First-principles data

Hf4MnCu (P4/mmm, no. 123) / r2SCAN meta-GGA / average Bader volume per Hf atom 18.7 Å^3 / average Bader volume per Mn atom 19.8 Å^3 / average Bader volume per Cu atom 18.8 Å^3
Ba2N2Te (C2/m, no. 12) / r²SCAN+rVV10 / average Bader volume per Ba atom 27.5 Å^3 / average Bader volume per N atom 16.6 Å^3 / average Bader volume per Te atom 49.7 Å^3
C4H10Cl2CuN2O4 (C2/c, no. 15) / r²SCAN+rVV10 / average Bader volume per N atom 12.8 Å^3 / average Bader volume per H atom 3.3 Å^3 / average Bader volume per Cu atom 11.2 Å^3 / average Bader volume per C atom 6.4 Å^3 / average Bader volume per O atom 16.8 Å^3 / average Bader volume per Cl atom 30.1 Å^3
Tl2CrHf2S6 (C2/m, no. 12) / r2SCAN meta-GGA / average Bader volume per Tl atom 30.3 Å^3 / average Bader volume per Cr atom 11.3 Å^3 / average Bader volume per Hf atom 12.2 Å^3 / average Bader volume per S atom 27.5 Å^3
BaAsN (C2/m, no. 12) / r²SCAN+rVV10 / average Bader volume per Ba atom 29.3 Å^3 / average Bader volume per As atom 32.8 Å^3 / average Bader volume per N atom 18.5 Å^3
Gd2Mo2O7 (I41/a) / r²SCAN+U / average Bader volume per Gd atom 14.2 Å^3 / average Bader volume per Mo atom 10.9 Å^3 / average Bader volume per O atom 12.8 Å^3
AuSbTe2 (R-3m, no. 166) / r²SCAN+rVV10 / average Bader volume per Au atom 23.5 Å^3 / average Bader volume per Sb atom 26.3 Å^3 / average Bader volume per Te atom 28.8 Å^3
Cs2MnSnTe4 (Fddd, no. 70) / r²SCAN+rVV10 / average Bader volume per Cs atom 41.4 Å^3 / average Bader volume per Mn atom 17.0 Å^3 / average Bader volume per Sn atom 24.6 Å^3 / average Bader volume per Te atom 50.9 Å^3